## lithium iridate in C2/c, #15
r²SCAN results
mean Bader charge (Li): 0.90 e
mean Bader charge (Ir): 1.64 e
mean Bader charge (O): -1.15 e

## Rb3Pa2S5Cl2 in I4/mmm
r2SCAN+rVV10 results
mean Bader charge (Rb): 0.86 e
mean Bader charge (Pa): 2.34 e
mean Bader charge (S): -1.14 e
mean Bader charge (Cl): -0.77 e

## WAl5 in R-3c
r²SCAN results
mean Bader charge (W): -4.29 e
mean Bader charge (Al): 0.86 e

## CsPuAu2Sb2 (cesium plutonium gold antimonide) in P-3m1, #164
r2SCAN+rVV10 results
mean Bader charge (Cs): 0.73 e
mean Bader charge (Pu): 1.57 e
mean Bader charge (Au): -0.83 e
mean Bader charge (Sb): -0.32 e

## titanium difluoride in Pc, #7
r2SCAN+U+rVV10 results
mean Bader charge (Ti): 1.55 e
mean Bader charge (F): -0.78 e

## LiPuNS in R-3m
r²SCAN results
mean Bader charge (Li): 0.87 e
mean Bader charge (Pu): 2.06 e
mean Bader charge (N): -1.47 e
mean Bader charge (S): -1.46 e

## TlCuPuSe2S in P21/m
r2SCAN+rVV10 results
mean Bader charge (Tl): 0.62 e
mean Bader charge (Cu): 0.38 e
mean Bader charge (Pu): 1.82 e
mean Bader charge (Se): -0.86 e
mean Bader charge (S): -1.11 e

## intermetallic Pd2ZnAl8 in C2/m, #12
r²SCAN results
mean Bader charge (Pd): -3.23 e

## Ba5Ag2P (barium silver phosphide) in C2/c, #15
r²SCAN results
mean Bader charge (Ba): 1.05 e
mean Bader charge (Ag): -1.65 e
mean Bader charge (P): -1.96 e

## C18H18N2 in P-1
r2SCAN+rVV10 results
mean Bader charge (C): 0.09 e
mean Bader charge (H): 0.05 e

## Li4ZrRuO6 (lithium zirconium ruthenium oxide) in C2, #5
r²SCAN results
mean Bader charge (Li): 0.90 e
mean Bader charge (Zr): 2.59 e
mean Bader charge (Ru): 1.74 e
mean Bader charge (O): -1.32 e

## C16H16Se4 in P21/c, #14
r2SCAN+rVV10 results
mean Bader charge (C): -0.13 e
mean Bader charge (H): 0.02 e